Simulation summary

Rh$_3$Hg$_2$Sb [P$\bar{3}$m1, trigonal] by r2SCAN (remark: without LO-TO splitting) => top zone-centre optical mode 171 1/cm